DFT results

B on Si's site next to a vacancy of N in β-Si3N4 in P63/m (charge +1, spin 1/2, on the N site with 3 Si at a mean 1.73 Å, about Cs symmetry, nucleus: B with 3 N at 1.47 to 1.50 Å, part of the defect, 3.67 Å from the atom with the most spin) was studied in r²SCAN on HSE06 geometries (remark: this charge is never the stable one; in a test radical the isotropic part was over 25% off the all-electron value), where its isotropic hyperfine parameter a for ¹¹B equals 0.16 MHz and its axial part b of the boron-11 hyperfine tensor (where A∥ = a + 2b) equals 0.55 MHz. Within ωB97M-V//ωB97X-D3(BJ), the gas-phase dissociation CF3OCF=CF2⁺ → CF2OCFCF2 + F⁺ (parent molecule: perfluoro(methyl vinyl ether)) (remark: not checked against measurements) is found to have a dissociation energy at 0 K of 13.52 eV. Within PBEsol ΔSCF on r²SCAN+rVV10 geometries, a Hf atom (bonded to 4 N, and to 3 Co of the surface) of intact adsorbed Hf(NEtMe)4 on adsorbate-free CoSi2(111) cut to expose an intact Si-Co-Si sandwich layer (coverage 0.91 × 10¹⁴ cm⁻²) (remark: its lab check passed, but had no case like this; its calibration, in a metal, may not carry over; less sure for a transition metal in a compound) is found to have a Hf 4f7/2 BE (vs. E_F, one-point calibration to experiment) of 15.65 eV. Within LAK on r²SCAN geometries, an O atom (bonded to 2 In and 2 Zn; 2.79 Å from the defect) at an O vacancy (charge 0; the missing O was bonded to 4 In; nearest metals In at 1.8 Å, In at 2.2 Å, In at 2.3 Å, In at 2.5 Å and In at 3.7 Å) in amorphous phase of In-Ga-Zn-O with 5:1:3 cation stoichiometry (remark: such values missed their lab check; a learned potential made the glass) is found to have a ¹⁷O quadrupole coupling C_Q (eQV_zz/h) of -2.88 MHz. Within r²SCAN+rVV10, a surface O atom (bonded to 2 H and Zn; donating 2 H bonds to O; 0.6 Å above the adsorbate-free surface's top heavy atom) beside reacted EtOH (split into C2H5O (on Zn) and H (on O)) on hydroxylated wz-ZnO(0001) (5.6 μ-OH nm⁻²) (coverage 0.92 × 10¹⁴ cm⁻²) (remark: the slab has an unscreened polarization field; other products may be lower) is found to have a minimum O–H bond length of 0.99 angstrom, a max. O-H bond distance of 1.03 angstrom, an interatomic distance between bonded O and Zn atoms of 2.03 angstrom and a minimum hydrogen–acceptor distance in hydrogen bonds donated to oxygen of 1.52 angstrom. Within r²SCAN, TiN in Fm-3m (in compression along [100], other stresses relaxed) is found to have a dilatation ΔV/V_0 at an applied compressive strain of 12% of -7.0 %. Within B2GP-PLYP-D3(BJ)//ωB97X-D3(BJ), the gas-phase dissociative ionization e⁻ + SiH2(nBu) → SiH2 + nBu⁺ (rearranged) + 2 e⁻ (remark: not checked against measurements) is found to have a thermodynamic energy threshold E_thr at 0 K of 9.69 eV. NbPd2 in Immm (crystal structure from r²SCAN, cell edges a, b, c in order of increasing length) was studied in PBEsol + Boltzmann transport with a constant mean free path (remark: not checked against measurements), where its transverse Lorentz-force magnetoresistance Δρ/ρ (mean over three axes, B × MFP = 100 T nm) equals 0.43 %, its transverse Lorentz-force magnetoresistance Δρ/ρ (mean over three axes, B × MFP = 1000 T nm) equals 18 %, its orbital LMR at B × MFP = 100 T nm (mean of three axes) equals 0.41 % and its orbital LMR at B × MFP = 1000 T nm (mean of three axes) equals 14 %. the gas-phase dissociative electron attachment e⁻ + AlCl2(Me-amd) → AlCl2⁻ + Me-amd (Me-amd: N,N'-dimethylacetamidinato) was studied in B2GP-PLYP-D3(BJ)//ωB97X-D3(BJ) (remark: not checked against measurements), where its thermodynamic energy threshold E_thr at 0 K equals 3.20 eV. the aqueous conversion of [Zn(C2H3O3)(H2O)4]⁺ (octahedral, singlet, ligand bound by 1 alcohol OH and 1 carboxyl O, protonated at coordinated alcohol O) to [Zn(C2H3O3)(H2O)5]⁺ (octahedral, singlet, ligand bound by 1 carboxyl O, protonated at alcohol O) (balanced by liquid water; ligand, in any protonation state: glycolate) was studied in ωB97M-V/SMD//B3LYP-D4 with no outer waters (remark: not checked against measurements), where its standard Gibbs energy difference (products − reactants) at 25 °C equals 4.4 kJ mol⁻¹. Within r²SCAN-D4//ωB97X-D3(BJ), the product complex of the gas-phase protolysis Pt(MeCp)(CH3)3 + HCl → Pt(CH3)3Cl + MeCpH (singlet; MeCpH: 1-methylcyclopentadiene) (remark: not checked against measurements) is found to have an enthalpy minus the summed enthalpies of the isolated reactants, all at 298 K of -41.7 kJ mol⁻¹. Within scalar-relativistic LDA, an isolated pair of neutral Al and Re atoms (lowest electronic state found, head-on collision, by centre-of-mass energy) (remark: not checked against measurements) is found to have a closest-approach distance at 300 eV of 0.783 angstrom, a closest-approach distance at 1000 eV of 0.554 angstrom and a closest-approach distance at 3000 eV of 0.3854 angstrom. Within r²SCAN with semicore states, an O atom (bonded to 1 In and 2 Ga at 1.81 to 2.14 Å) in low-density amorphous InGaZnO4 (5.24 g/cm³) (defect-free quenched configuration #2) (remark: such values missed their lab check; a learned potential made the glass) is found to have a ¹⁷O quadrupole coupling C_Q (eQV_zz/h) of 5.19 MHz. An O atom (bonded to 3 Hf at 2.15 to 2.31 Å; 0.0 Å from the defect's centre; 2.0 Å into the amorphous HfO2 from the interface) at an O dangling bond (backed by three Hf) (charge -1; 2.0 Å into the amorphous HfO2 from the interface) in a stack of a-HfO2 on monolayer WS2 was studied in PBEsol ΔSCF on HSE06+D3(BJ) geometries (remark: atoms' shifts narrowly missed their lab check; one small model of the interface), where its ΔBE (O 1s, same atom, with defect minus without) equals -2.30 eV, its initial-state O 1s binding energy shift relative to the same atom in the defect-free structure equals -1.54 eV and its final-state component of the O 1s CLS vs. the same atom in the defect-free cell equals -0.76 eV. the breaking of the Si-O bond in a cluster model of SiO2, Si(OSiH3)2(OH)-OSiH3, on reaction with H3PO4 in the aqueous phase (microsolvated by 3 extra waters, 1 mol/L etchant, associative route, not the most favorable path found) was studied in LC-ωPBE-D3(BJ)/SMD//B3LYP-D4 (remark: this method missed its lab check), where its activation free energy at 25 °C (largest rise from the reactants or any earlier minimum) equals 78.2 kJ mol⁻¹. Within r²SCAN, Hf2Ni in I4/mcm (r2SCAN-relaxed structure) is found to have a ⟨v_F⟩ of 2.42 ×10⁵ m/s. Within ωB97M-V/SMD//B3LYP-D4, the aqueous cleavage of the Si-O bond of Si(OH)2-O in the ring Si(OH)2O(Si(OH)2O)2 (a cluster model of strained SiO2) by HF with H3O⁺ (3 further explicit waters, etchant at 1 mol/L, its parts already together, associative path) (remark: this method missed its lab check) is found to have a relative electronic energy of the pre-reactive complex (separated reactants set to zero) of -64.6 kJ mol⁻¹, an electronic energy of TS1 (Si–F bond formation and H transfer) relative to the separated reactants of -32.2 kJ mol⁻¹, a relative electronic energy of the first intermediate (adduct, separated reactants = 0) of -56.5 kJ mol⁻¹, a ΔE_elec of the H-transfer transition state TS2 vs. separated reactants of -45.1 kJ mol⁻¹, an INT2 (adduct) electronic energy relative to infinitely separated reactants of -53.3 kJ mol⁻¹ and an electronic energy of the third transition state (Si–O bond breaking) with respect to the separated reactants of -44.2 kJ mol⁻¹. the fragmentation of an isolated InBr3(CO) molecule into InBr3⁻ and CO upon electron attachment was studied in r²SCAN-D4//ωB97X-D3(BJ) (remark: not checked against measurements), where its thermodynamic energy threshold E_thr at 0 K equals -2.21 eV. wurtzite Al0.75Sc0.25N with Ga on 16.7% of the cation sites ((0001) film at -1% biaxial strain, one quasi-random Al28Sc12Ga8N48 cell) was studied in r²SCAN+rVV10, where its effective coordination of N atoms equals 3.8 and its mean interatomic distance from N to its bonded neighbors equals 1.931 angstrom. Within transition-state theory on r²SCAN+rVV10, the reaction MoO2Cl2 → MoO2Cl* + Cl* at a full inhibitor layer of trimethoxy(propyl)silane (bound by Si(nPr)(OMe)3 + H* → SiC5H13O2* + CH4O; 2.5 per nm²) on a-HfO2 with a surface OH coverage of 6.7 per nm² (lateral cell area 1.19 nm², under 10 Pa of gas) (remark: not checked against measurements; from a constrained structure, not a true saddle; in the adsorbed product the ligand only bridges to the surface; one patch of a glass that a learned potential made; the product can fall back, so it assumes a further step that takes 1 s; the top may be a constrained point on the way into the layer; with estimated vibrations) is found to have a log₁₀ of the net reaction rate per surface site (s⁻¹) at 250 °C, side reactions ignored of -2.0, a log₁₀ of the net reaction rate per surface site (s⁻¹) at 400 °C, side reactions ignored of -4.6 and a log₁₀ of the net reaction rate per surface site (s⁻¹) at 550 °C, side reactions ignored of -6.3. Within r²SCAN+rVV10, the reaction O-H* + MoCl5 → O-MoCl4* + HCl on a-Al2O3 with a surface OH coverage of 7.2 per nm² (1.11 nm² periodic slab model) (remark: one patch of a glass that a learned potential made; other bonds change too; the slab has a lower form) is found to have a H–Cl separation at the saddle point for the bond that forms of 1.51 angstrom, a Mo–O separation at the saddle point for the bond that forms of 1.85 angstrom, an O–H separation at the saddle point for the bond that breaks of 1.28 angstrom and a lower bound on the imaginary frequency along the reaction coordinate at the transition state of 887 cm-1. Within r²SCAN+rVV10//rev-vdW-DF2, SiBrCH3* → SiCH3* + Br* on C49 TiSi2(021) (Si-terminated, a < c < b setting) (remark: not checked against measurements) is found to have a reaction energy with each species adsorbed separately of -0.74 eV. Within PBEsol ΔSCF on r²SCAN+rVV10 geometries, an N atom (in C12H31MoN4; bonded to C and Mo; accepting an H bond from O; one of 2 alike) of reacted Mo(NtBu)2(NMe2)2 (turned into C12H31MoN4 (with H from the slab, on O)) on amorphous SiO2 surface at a coverage of 4.1 OH per nm² (coverage 0.34 × 10¹⁴ cm⁻²) (remark: its lab check passed, but had no case like this; one small patch, and a learned potential made the glass; the surface is metastable, as it has a lower form; other products may be lower) is found to have a N 1s core-level binding energy (CLBE, from the surface's pre-adsorption vacuum level, aligned to one measured peak) of 402.47 eV. A surface Ru atom (bonded to 6 Al and 4 Ru, and to Cl and Al of the adsorbate; 0.1 Å above the adsorbate-free surface's top heavy atom) beside intact adsorbed AlMe2Cl on bare RuAl(110) (coverage 1.00 per nm²) was studied in PBEsol ΔSCF on r²SCAN+rVV10 geometries (remark: its lab check passed, but had no case like this; at best metastable, as a reacted form is lower), where its Ru 3d5/2 relative binding energy (substrate line set to zero) equals 0.12 eV. An O atom (bonded to 1 In, 2 Ga and 1 Zn; 3.23 Å from the defect) at interstitial H (charge +1; as a hydroxyl; nearest metals Ga at 2.6 Å, In at 2.6 Å, Ga at 2.7 Å, In at 2.8 Å and In at 3.0 Å) in amorphous phase of In-Ga-Zn-O with 2:3:1 cation stoichiometry was studied in r²SCAN (remark: such values missed their lab check; a learned potential made the glass), where its ¹⁷O quadrupole coupling C_Q (eQV_zz/h) equals 4.16 MHz and its electric field gradient asymmetry parameter equals 0.57. Within r²SCAN+rVV10 with spin–orbit coupling, Mg on W's site in free-standing monolayer 2H-WS2 (remark: such values missed their lab check) is found to have a (+/0) level relative to the valence band maximum of -0.16 eV, a (+/0) level's depth below the conduction band minimum of 1.87 eV, a vacuum-aligned ε(+1/0) of -5.88 eV, a (0/-) level relative to the valence band maximum of 0.83 eV, a (0/-) level's depth below the conduction band minimum of 0.89 eV and a vacuum-aligned ε(0/-1) of -4.90 eV. a pair of neutral H and B atoms in vacuum (lowest state found, E_int/V_nn, with V_nn the nuclear repulsion energy) was studied in scalar-relativistic r²SCAN (remark: not checked against measurements), where its screening function χ at an internuclear separation of 0.25 Å equals 0.391, its screening function χ at an internuclear separation of 0.3 Å equals 0.336, its screening function χ at an internuclear separation of 0.35 Å equals 0.285, its screening function χ at an internuclear separation of 0.4 Å equals 0.239, its screening function χ at an internuclear separation of 0.45 Å equals 0.196 and its screening function χ at an internuclear separation of 0.5 Å equals 0.158. Within r²SCAN, V_Ga–V_As in CuAu-type InGaAs2 (alternating In and Ga (001) planes (real alloy largely random), charge state -2) (remark: such values missed their lab check; one k-point can split like atoms by about 0.3 eV) is found to have an As 3d binding-energy shift from the defect-free crystal in the initial-state approximation (average of 2 atoms 2.8 Å from the defect center) of -0.98 eV, an initial-state As 3d core-level binding energy shift relative to the pristine crystal for an atom 3.0 Å from the defect center of -1.07 eV, an As 3d binding-energy shift from the defect-free crystal in the initial-state approximation (average of 2 atoms 4.1 Å from the defect center) of -0.26 eV and an As 3d binding-energy shift from the defect-free crystal in the initial-state approximation (average of 2 atoms 4.3 Å from the defect center) of -0.16 eV. V_O–C_N in sinoite (Si2N2O) (charge 0, C1 symmetry, atom: the defect's C, with 3 Si as neighbours) was studied in PBEsol at r²SCAN's lattice, where its highest local vibrational mode (LVM) frequency with only this atom allowed to move equals 869 cm-1. Al(acac) adsorbed on Mo(321) (acac: acetylacetonate) was studied in rev-vdW-DF2, where its smallest bond length between Al of the adsorbate and Mo of the surface equals 2.62 angstrom, its smallest bond length between C of the adsorbate and Mo of the surface equals 2.33 angstrom, its smallest bond length between O of the adsorbate and Mo of the surface equals 2.15 angstrom, its length of the longest C-C bond within the adsorbed species equals 1.51 angstrom, its maximum Al-O bond length within the adsorbate equals 1.88 angstrom and its maximum C-O bond length within the adsorbate equals 1.43 angstrom. a shorted capacitor of polar (Pca21) HfO2 (111) between Cu(111) electrodes (6 cation planes thick, fcc Cu strained to fit the film, abrupt single-domain model, polarization counted from cubic fluorite) was studied in RPBE on r²SCAN+rVV10 geometries (remark: not checked against measurements; the electrode is strained by up to 6.2%; an electrode reconstructed), where its electric field across the film thickness (negative when opposing the polarisation) equals -1.0 MV/cm. Within r²SCAN, Ge-doped antipolar orthorhombic Pbca Hf0.5Zr0.5O2 with 6.25% of the cation sites occupied by Ge (in-plane lattice fixed to the polar phase's (001) plane at 0% biaxial strain, most stable orientation of this phase, one Hf15Zr15Ge2O64 special quasirandom structure) (remark: not checked against measurements) is found to have a shortest lattice parameter of the pseudocubic cell of 4.998 angstrom, a pseudocubic lattice parameter b_pc, with a_pc ≤ b_pc ≤ c_pc of 5.028 angstrom and a largest of the three pseudocubic cell lengths of 5.302 angstrom.